pristine C54-TiSi2(001), reaction Hf(NMe2)4 → C8H23HfN4* + H* (by C-H scission; Hf(NMe2)4 = tetrakis(dimethylamido)hafnium) at a full inhibitor layer of butanal (bound by butanal → C4H7O* + H*; 3.8 per nm²), 1.57 nm² surface unit cell, gas-phase pressure of 10 Pa
functional: transition-state theory on optB88-vdW//r2SCAN+rVV10
remark: not checked against measurements; a product has no bond to the surface, and might desorb; an unconfirmed saddle; the inhibitors move aside, over an unknown barrier; the slab has a lower form; with estimated vibrations
log10(k_−1/s⁻¹) for the reverse step at 250 °C: 11.5

wurtzite AlN(0001) film sandwiched between two W(111) electrodes under short-circuit boundary conditions, sharp-interface monodomain model, 8 cation planes, W (bcc, Im-3m) strained to the film's in-plane cell
functional: PBEsol with a finer k-mesh on r2SCAN+rVV10 geometries
remark: the same calculation in r2SCAN+rVV10 missed its lab check; includes any change in the interface's bonding
electron barrier change ΔΦ_n upon polarization switching (away from the electrode minus toward it): 0.21 eV

Pt_Pd substitutional defect in amorphous Pd78Cu6Si16, averaged over sites
functional: DFT (r2SCAN)
remark: not checked against measurements; a learned potential made the glass; sites were chosen for an easy hop of the host's atom
attractive interaction energy with a neighbouring Pd vacancy (negative if repulsive): 0.02 eV

Si0.5Ge0.5(100)-(2×1), with one H on each dimer atom, after replacing 0.8 H per nm² by Cl, reaction H(surface) + 1/2 Cl2(g) → Cl(surface) + 1/2 H2(g), 1.23 nm² cell
functional: r2SCAN+rVV10
remark: this method missed its lab check on metals; one random arrangement of the alloy
ΔE_r averaged over coverage from 0 to this value: -1.83 eV

Cu5Zn8 in I-43m
functional: r2SCAN+rVV10//rev-vdW-DF2
remark: not checked against measurements
ΔH_f(298 K), harmonic approximation: -0.130 eV/atom

bare NiSi(010), in the setting Pnma, whose b is the shortest axis versus amorphous SiO2 with 4.1 OH per nm², initial uptake of HfCl4 after the inhibitor butanethiol (100 Pa; a full layer wherever it stays), precursor at 10 Pa
functional: transition-state theory on optB88-vdW//r2SCAN+rVV10 (no better than guessing on published processes)
remark: r2SCAN+rVV10 missed its lab check on sticking probabilities; first steps on ideal surfaces, not a film's selectivity; one patch of a glass that a learned potential made; the limits are for a further step that takes 1 s or no time; the slab has a lower form; this approach missed its lab check on selectivity; uptake on NiSi(010) may be too low
lower-bound log₁₀ uptake-rate ratio, NiSi(010)/SiO2, at 150 °C: -7.5
lower-bound log₁₀ uptake-rate ratio, NiSi(010)/SiO2, at 250 °C: -9.4
lower-bound log₁₀ uptake-rate ratio, NiSi(010)/SiO2, at 350 °C: -10.5
log10(r_NiSi(010)/r_SiO2) upper bound (150 °C): -4.1
log10(r_NiSi(010)/r_SiO2) upper bound (250 °C): -4.3
log10(r_NiSi(010)/r_SiO2) upper bound (350 °C): -4.3

*CCHO + *O → *CCO + *OH on Ir(211)
functional: optB88-vdW//rev-vdW-DF2
remark: not checked against measurements
energy change of the surface reaction, each species adsorbed on its own: 0.11 eV

gas-phase dissociation PhCOOH → C7H5O2 (SMILES [O]C(=O)c1ccccc1) + H, parent molecule: benzoic acid
functional: CCSD(T)//ωB97X-D3(BJ)
remark: not checked against measurements
bond cleavage energy at 0 K: 4.67 eV